DFT results

According to HSE06@PBE, tetragonal SnZrMg2O6 in P4/mmm has a calculated energy gap of 2.32 eV.
According to GGA-PBE, tetragonal CuAgTi2 in P4mm has an atomic volume of 15.8 Å³/atom.
At the GGA-PBEsol level, Sn2GeSi in P-4m2 (-0.5% biaxial strain in the (001) plane) shows an E_strained − E_unstrained of 0.431 meV atom⁻¹ and a half-trace of the in-plane stress tensor (compression negative) of -0.467 GPa.
At the r2SCAN+rVV10 level, orthorhombic PbTiBa2O6 in Amm2 shows an electron effective mass of 0.45 m_0.